Computed values

With optB86b-vdW, we obtain for tetragonal Ru4Ni2Al3Ga3 in I4/mmm, tetragonal (remark: doubtful: it includes the strain energy of another functional's geometry) an enthalpy of mixing ΔH_mix from the P4/mmm end members Ru2NiAl3 and Ru2NiGa3 of 1.003 meV per atom.

Calculations on Ru4Ni2Al5Ga in I4/mmm with vdW-DF (remark: doubtful: it includes the strain energy of another functional's geometry) yield an enthalpy of mixing ΔH_mix from the P4/mmm end members Ru2NiAl3 and Ru2NiGa3 of 2.498 meV per atom.